Calculated properties

Within mTASK, orthorhombic C5H3I2N (space group No. 42) (+1.5% uniaxial strain along [100], other dimensions held) is found to have a theoretical minimum direct band gap of 4.511 eV.
Within HSE06@PBE, cubic magnesium silicide (+2.4% uniaxial strain along [111], other dimensions held) is found to have a theoretical minimum direct band gap of 2.291 eV. Experimentally, unstrained Mg2Si (antifluorite, Fm-3m) has a smallest direct gap of 2.27 eV (E0 transition at k = 0, tentative assignment, electroreflectance).
Within PBEsol, tetragonal NaClF (space group No. 139) (remark: doubtful: the cell is unstable against strain in DFT) is found to have an elastic stiffness constant C11 of 67.42 GPa, an elastic stiffness constant C12 of 9.02 GPa, an elastic stiffness constant C13 of 10.82 GPa, an elastic stiffness constant C33 of 76.66 GPa and an elastic stiffness constant C44 of -6.16 GPa.
Within PET-OMAD-S (machine-learned potential), HfZrTiRuN4 (space group P2/m) (+1.5% biaxial strain in the (001) plane) is found to have a V/N of 11 Å³/atom.
tetragonal Fe5Co3PtNi (space group No. 99) (-0.5% uniaxial strain along [110]) was studied in PBEsol, where its mean transverse strain ε_trans equals 0.184 %.
Within PBEsol+DMFT, rhombohedral iron(III) telluride (space group No. 148) is found to have a long-time d-shell moment in the paramagnet (maximum over sites) of 1.261 μB, a max. instantaneous d moment of 2.051 μB and a m*/m_band of 1.999.
Within HSEsol, trigonal ZrMo2Se8 (space group No. 164) is found to have a theoretical minimum direct band gap of 0.678 eV.
Within PBEsol, Fe5PtCoNi3 (space group P4mm) (+1.6% biaxial strain in the (001) plane) is found to have a unit-cell parameter a of 2.598 angstrom, a c-axis length of 17.04 angstrom, a ρ of 10.24 g/cc, a nearest-neighbor distance averaged over all atoms of 2.476 angstrom, a d_min(Fe–first shell) of 2.414 angstrom and a largest Fe–ligand distance in the first coordination shell of 2.657 angstrom.
Within GFN1-xTB (tight binding), hexagonal tin (space group No. 194) is found to have a bulk elastic modulus of 58 GPa. Experiment gives Sn (I41/amd) a bulk modulus of 58.2 GPa (cast).
Within r2SCAN, hexagonal CePt2Zn3 (space group No. 191) (-2% biaxial strain in the (0001) plane) is found to have a theoretical VBM–CBM gap of 0.0 eV.
Within MACE-MPA-0 (machine-learned potential), BAl4P4As (space group I-4) (remark: without LO-TO splitting) is found to have a highest-frequency Γ mode without LO–TO splitting of 460 cm-1.
trigonal Sc4TiMnCu6 (space group No. 164) was studied in PET-OMat-S (machine-learned potential), where its elastic stiffness constant C44 equals 30.80 GPa, its Voigt-Reuss-Hill Poisson ratio ν_VRH equals 0.316, its polycrystalline longitudinal sound velocity equals 4.984 km/s, its v_t (polycrystal) equals 2.584 km/s and its elastic Debye temperature θ_D equals 343.4 K.
rhombohedral SrAgCl6 (space group No. 166) was studied in v2-sregTM, where its DOS within ~0.2 eV of E_F equals 0.277 states/eV per atom.
Within r2SCAN, rhombohedral NiMoO3 (space group No. 148) is found to have a net magnetic moment μ of 0.2 μB/atom.
Within PBEsol, Ti3MoAl2 (space group Cmmm) is found to have a formation energy per atom of -0.4 eV atom⁻¹.
Within PBEsol, SnPb2STe2 (space group C2/c) (remark: doubtful: it relaxed to a cell whose proportions differ from the given one's by over 8%) is found to have a formation energy per atom of -0.4 eV atom⁻¹.